Computed values

Calculations on free carriers (electrons) in Sb2TeSe2 (R-3m) with HSE06 + SOC yield a S at carrier concentration 1e+18 cm⁻³ and T = 900 K of -121 μV K⁻¹, a S at carrier concentration 1e+19 cm⁻³ and T = 900 K of -341 μV K⁻¹, a S at carrier concentration 1e+20 cm⁻³ and T = 900 K of -220 μV K⁻¹ and a S at carrier concentration 1e+21 cm⁻³ and T = 900 K of -114 μV K⁻¹.
Calculations on La3InCrS7 (P1) with r²SCAN yield a phonon free energy Fph(50 K) of 33 meV atom⁻¹, a phonon free energy Fph(100 K) of 29 meV atom⁻¹, a phonon free energy Fph(200 K) of 10 meV atom⁻¹, a phonon free energy Fph(298 K) of -20 meV atom⁻¹, a phonon free energy Fph(600 K) of -153 meV atom⁻¹ and a phonon free energy Fph(1000 K) of -389 meV atom⁻¹.
Calculations on SrCaMgBi2 (Cmc21) (at 300 K) with r2SCAN+rVV10 yield a 50% quantile of the κL-weighted phonon frequency distribution for a 100 nm grain size of 45 cm⁻¹ and a 90% quantile of the κL-weighted phonon frequency distribution for a 100 nm grain size of 117 cm⁻¹.
Calculations on Cr2TiS4 (C2/m) with r²SCAN (remark: without LO-TO splitting) yield a highest optical phonon frequency at Γ of 350 cm⁻¹.